First-principles data

At the r²SCAN+rVV10 level, RuO4 adsorbed on bare GaAs(110) (coverage 0.74 per nm², intact) (remark: partly dissociated, with a bond stretched by over 18%; a bond of the surface opens) shows a shortest adsorbate–surface Ru–As distance of 2.60 Å, a shortest adsorbate–surface O–Ga distance of 1.89 Å, a shortest adsorbate–surface O–As distance of 1.88 Å and a largest change in ruthenium-oxygen bond length on adsorption of 0.330 Å.